First-principles data

1. L12 VRh3: DFT (r2SCAN) formation energy -0.41 eV atom⁻¹
2. monoclinic barium tellurite (No. 14): r2SCAN+rVV10 formation energy -2.12 eV atom⁻¹
3. triclinic C31H26N2O4S2 (No. 1): r2SCAN+rVV10 formation energy -0.10 eV atom⁻¹
4. hexagonal HfTaMn4 (No. 187): DFT (r2SCAN) formation energy -0.14 eV atom⁻¹
5. monoclinic C8H18S2Te (No. 15): r2SCAN+rVV10 formation energy -0.17 eV atom⁻¹
6. rhombohedral Fr5CuSb2 (No. 166): r2SCAN+rVV10 formation energy -0.44 eV atom⁻¹
7. orthorhombic Sc6FeZn5 (No. 71): DFT (r2SCAN) formation energy -0.33 eV atom⁻¹
8. tetragonal LaPt2CuGa (No. 119): DFT (r2SCAN) formation energy -0.85 eV atom⁻¹